formula, symmetry, system, method, volume [Å³/atom]
TiCo5S6, #162, -, r²SCAN, 13
Pb2GeSn, #166, -, HISS, 34
AgBC4N4, #215, +0.75% axial strain in the [111] direction, r²SCAN, 19
Bi3InSe6, #160, -, r2SCAN+D3(BJ)+SOC, 28
orthorhombic Bi2SiO5, #36, -, optB88-vdW, 14
K2PtSe2, #71, -, PBEsol, 26
Cs2RbGaF6, #12, -, PET-MAD-S 1.6+D3(BJ) (machine-learned potential), 19
Ga3AlN4, #160, -, HSE06, 11